DFT results

CCSD(T) with measured sublimation enthalpies and rev-vdW-DF2's formation energy of the solid run on NbCl5(g) + 13/4 SiH3N(CH3)2(g) → NbSi2(s) + 5/4 SiCl4(g) + 13/4 CH3NCH2(g) + 13/2 H2(g) finished: ΔH_rxn(298 K) = 0.75 eV
RPBE-D3//r2SCAN+rVV10 run on TiCl4 adsorbed on bare rutile TiO2(110), coverage 0.87 per nm², reacted: split into TiCl2 (on O) and 2 × Cl (on Ti), 2 Ti-Cl bonds opened (remark: not checked against measurements; depends on the slab's thickness; other products may be lower) finished: adsorption energy with surface reaction, referenced to the gas-phase molecule (exothermic negative) = -1.74 eV
DD-PBE0 on HSE06 geometries run on beta-Si3N4 in P63/m, Mg on Si's site, charge 0, spin 1, about Cs symmetry, nucleus: Mg with 4 N at 1.91 to 2.02 Å, part of the defect, 1.98 Å from the atom with the most spin (remark: the isotropic part lacks core polarization) finished: isotropic HFCC of magnesium-25 = 3.06 MHz, anisotropic ²⁵Mg hyperfine coupling constant b (A∥ = a + 2b) = -0.10 MHz
ωB97M-V//ωB97X-D3(BJ) run on gas-phase ion-pair formation e⁻ + WOCl4(NHMe2) → WCl4(NHMe2)⁺ + O⁻ + e⁻ (remark: not checked against measurements) finished: thermochemical onset at 0 K = 11.60 eV
B2GP-PLYP-D3(BJ)//ωB97X-D3(BJ) run on gas-phase dissociation AlMe2(SMe) → AlMe(SMe) + CH3 (remark: not checked against measurements) finished: dissociation energy at 0 K = 3.40 eV
CCSD(T)-corrected RPA+rSE//r2SCAN+rVV10 run on WF6 adsorbed on α-cristobalite SiO2(101) with 2.4 OSiMe3 and 2.4 OH per nm², coverage 0.61 per nm², intact (remark: not checked against measurements; one of several forms of this termination) finished: ΔE_ads (negative means binding) = -0.33 eV
rev-vdW-DF2 run on the reaction Ru(Me-amd)* → Ru(CH3NC(CH3)NCH2)* + H* on Ru(0001), Me-amd: N,N'-dimethylacetamidinate (remark: this method missed its lab check) finished: intrinsic activation energy of the surface step, from the adsorbed reactant = 0.26 eV
optB88-vdW//rev-vdW-DF2 run on SiBr3I adsorbate on the silicon-terminated (111) face of TiSi2 in the C54 structure (remark: the same calculation in rev-vdW-DF2 missed its lab check) finished: binding energy to the surface (negative if bound) = -0.63 eV, ΔE_form (ref. HBr(g), SiH4(g), HI(g), H2(g)) = -3.62 eV